triclinic H8Mo4N2O13; r2SCAN+rVV10; C45: -1.0 GPa; C46: 4.6 GPa; C56: -4.3 GPa
SrIn4Sn [P6/mmm]; DFT (r2SCAN); avg. Bader vol. (Sr): 20.7 Å^3; avg. Bader vol. (In): 29.1 Å^3; avg. Bader vol. (Sn): 29.8 Å^3